r2SCAN run on B_i at the Σ3 (112)[1-10] STGB in CsCl-type RuAl, 1.15 solute atoms per nm² (remark: not checked against measurements) finished: segregation energy from the same sort of site in bulk RuAl (negative if bound) (most stable site) = -1.34 eV